When a defect pair of In incorporated on the Ga sublattice and a Ga vacancy defect in wurtzite gallium nitride (space group P6_3mc, hexagonal) (charge 0, spin 3/2, about Cs symmetry, nucleus: Ga with 4 N at 1.92 to 1.95 Å, 5.2 Å from the atom with the most spin, mean of 2 alike) is calculated with HSE06, the quadrupole coupling eQVzz/h of ⁶⁹Ga is 10.5 MHz, the field-gradient asymmetry η is 0.28, the net spin on the atom (in its Voronoi cell) is -0.006 electrons, the net s spin on the atom (in its PAW sphere) is -0.005 electrons, the net p spin on the atom (in its PAW sphere) is -0.010 electrons and the net d spin on the atom (in its PAW sphere) is 0.008 electrons.

When Be on Ga's site next to Si on Ga's site in β-Ga2O3 (space group C2/m) (charge +1, spin 1/2, on the Ga site with 4 O at a mean 1.84 Å and the Ga site with 4 O at a mean 1.84 Å, about Cs symmetry, nucleus: Ga with 4 O at 1.83 to 1.89 Å, 4.37 Å from the atom with the most spin) is calculated with DD-PBE0 on HSE06 geometries, the quadrupole coupling eQVzz/h of ⁶⁹Ga is 20.2 MHz and the net spin on the atom (in its Voronoi cell) is 0.000 electrons.